Computed values

At the TM level, the neutral point defect V$_\text{Mg}$ (next to 6 Mg and 8 Rh) in Mg$_3$TiRh$_4$ (R$\bar{3}$m, #166) (32-atom cell, from the pure elements) (remark: doubtful: it includes the strain energy of another functional's geometry) shows a formation energy of 3.54 eV. At the r2SCAN+D3(BJ)-ATM level, Mg$_4$Ag$_5$Sn (P4/mmm, #123) shows a calculated band gap of 0.00 eV.